First-principles data

At the HSE06 hybrid DFT level, a silicon–oxygen divacancy (V_Si–V_O) in alpha-quartz O2Si (charge -1, spin 1/2, about C1 symmetry, nucleus: O with 2 Si at 1.60 to 1.65 Å, 5.05 Å from the atom with the most spin) shows a principal ¹⁷O hyperfine value (smallest in size) of -9.17 MHz, a principal ¹⁷O hyperfine value (middle in size) of -9.30 MHz, a principal ¹⁷O hyperfine value (largest in size) of -19.7 MHz and a core-polarization part of the isotropic ¹⁷O hyperfine coupling of 2.48 MHz.